{"compound": "BiSbSTe2", "space_group": "R3m", "method": "PBEsol+D3(BJ)", "remark": "doubtful: it includes the strain energy of another functional's geometry", "E_f [eV/atom]": -0.05}
{"compound": "Sc3TiN4", "space_group": "Pm-3m", "method": "DFT-PBEsol", "remark": "doubtful", "mean density of states in a window of roughly ±0.2 eV centred on E_F [states/eV per atom]": 0.159}